With hybrid DFT (HSE06), we obtain for Cl₃Cu₂IZn [Cm] an energy of mixing from Cu2ZnI4 and Cu2ZnCl4 in the P-42m structure of 7.930 meV/atom.